DFT results

Compound  System  Functional  Remark  Perpendicular distance between facing atomic planes of neighbouring layers [angstrom]  Electrostatic potential of the top vacuum region relative to the bottom one [mV]  Interlayer shear mode of rigid layers [cm^-1]  Layer-breathing phonon frequency with the layers treated as rigid [cm^-1]  Average electrostatic potential at the top-layer atoms relative to the bottom-layer atoms [mV]
2L WSi$_2$N$_4$ (parallel, AbBcBbA BcCaCcB)  biaxial strain ε = +4%, site order: bottom to top, uppercase = anion  optB86b-vdW  not checked against measurements  2.960  221.8  17.3  28.1  217.2